Computed values

Task: estimate the GGA-PBEsol result for the (110) facet of HfTi₂CN₂ in I4/mmm (8.8 Å thick).
Answer: average distance from each atom to its closest neighbor 2.069 Å, distance between the top and bottom atomic planes of the slab 6.768 Å and minimum nearest-neighbour distance 1.960 Å

Q: What does GGA-PBE give for Cd₆S₃TeSe₂ in P31m?
A: The a-axis length is 7.506 Å, the cell parameter along the c axis is 7.087 Å, the density is 5.072 g/cm3, the average distance from each atom to its closest neighbor is 2.614 Å and the minimum nearest-neighbour distance is 2.568 Å.

In experiments on CdS (F-43m), a = 5.833 Å (zincblende) and the density is 4.82 g/cm³ (cubic).
Q: What does GGA-PBEsol give for cubic CdS in F4̄3m?
A: The a-axis length is 5.833 Å, the density is 4.836 g/cm3, the average distance from each atom to its closest neighbor is 2.526 Å and the minimum nearest-neighbour distance is 2.526 Å.

Task: estimate the GGA-PBEsol result for the (010) facet of Ag₂W₃ in Fmmm (4.4 Å thick).
Answer: surface energy σ 2.14 J m⁻²